Computed values

We ran HSE06 on a neutral vacant Ni site (VNi) in AlNiCoNb [F-43m] (32-atom cell, from the pure elements) (remark: doubtful: it includes the strain energy of another functional's geometry) and found that its formation energy is 0.82 eV.